Simulation summary

According to PBE+D3(BJ), W₃ReS₆Se₂ (Cm) has an average spacing between adjacent layers of 6.156 Å. At the r²SCAN+D3(BJ) level, MoW₂S₆ (Cm) shows an average spacing between adjacent layers of 6.165 Å.